Calculated properties

With HSE06 (relaxed in HSE06), we obtain for F_O in low-density a-InGaZnO4 (5.53 g/cm³) (oxygen position formerly bound to one zinc (1.98 Å) and three indium atoms (2.15, 2.40, 2.40 Å)) (remark: a learned potential made the glass; not checked against measurements; one site in one model) an O vacancy filling energy relative to ½F2 (q = 0 empty, q = +1 filled, EF at the CBM, negative if exothermic) of -4.02 eV and an O vacancy filling energy relative to ½F2 (q = +2 empty, q = +1 filled, EF at the CBM, negative if exothermic) of -3.98 eV.